First-principles data

[r2SCAN+rVV10] La6P2Te3S in C2/m: wavelength of the dip in reflectivity = 680 nm, R at the reflectance dip = 11 %
[r2SCAN] FeNiAu in Imm2, No. 44: R(450 nm) = 58 %, R(550 nm) = 65 %, R(633 nm) = 65 %, R(650 nm) = 66 %